DFT results

r²SCAN predicts that an O atom (bonded to 3 In and 1 Zn; 3.27 Å from the defect) at an O vacancy holding two H (charge 0; as two H on metals; the missing O was bonded to 2 In and 1 Ga; nearest metals Ga at 1.8 Å, In at 2.3 Å, In at 2.4 Å, Ga at 3.2 Å and Ga at 3.4 Å) in low-density a-InGaZnO₄ model with ρ = 5.24 g·cm⁻³ (remark: not checked against measurements; a learned potential made the glass; with the core hole its sign may differ) has an O 1s binding energy shift in the initial-state approximation, relative to the O mean in the pristine film of 0.67 eV and a change in the atom's initial-state O 1s binding energy on introducing the defect of 0.21 eV.